First-principles data

| crystal | case | functional | remark | C_Q (e²qQ/h) of ⁶⁷Zn [MHz] | quadrupolar asymmetry parameter ηQ |
|---|---|---|---|---|---|
| amorphous InGaZnO4 with a low mass density of 4.75 g cm⁻³ | Zn atom (bonded to 4 O at 1.97 to 2.02 Å), defect-free, quenched sample 5 | DFT (r2SCAN) | such values missed their lab check; a learned potential made the glass | 29.4 | 0.05 |